formula; space group; system; method; remark; result
bixbyite In2O3; Ia-3; S on O's site, net spin 0 μB at charge +6 and 1 μB at charge +5; r2SCAN meta-GGA; "it has rearranged away from the named sites; the same atoms are lower as another defect; one charge is never the lowest (negative U); an unsure charge correction; from an extrapolated curve; such values missed their lab check"; "relaxation energy in charge state +6, from the equilibrium geometry of charge state +5 2.82 eV; relaxation energy in charge state +5, from the equilibrium geometry of charge state +6 2.03 eV"
flake-C13 adsorbed on Rh(211); -; flake-C13: three fused rings of six bare carbon atoms, around one that they share; rev-vdW-DF2; -; "q_Bader(ads) -1.74 e; work function change upon adsorption at one adsorbate per 1.78 nm² 0.14 eV; top harmonic vibrational frequency of the adsorbed species 1332 cm-1"
amorphous phase of InGaZnO4 (3 K/ps quench); -; "O atom (bonded to 1 In and 3 Ga; 2.39 Å from the defect) at an O vacancy (charge +2; the missing O was bonded to 2 In and 2 Ga; nearest metals Ga at 2.0 Å, Ga at 2.3 Å, In at 2.5 Å, In at 2.5 Å and Ga at 3.0 Å)"; HSE06 on r²SCAN geometries; "such values missed their lab check; a learned potential made the glass"; C_Q(¹⁷O) 3.19 MHz
a free-standing (010) film of 6 cation layers cut from antipolar orthorhombic (Pbca) ZrO2; -; indexed on a 10.1 × 5.3 × 5.1 Å cell, in-plane lattice relaxed, with areas as cut, bare; r²SCAN+rVV10; "not checked against measurements; the k-mesh can miss a band edge"; "ionization energy averaged over both surfaces 8.13 eV; electron affinity averaged over both surfaces 4.50 eV; calculated energy gap (counting any surface states) 3.63 eV"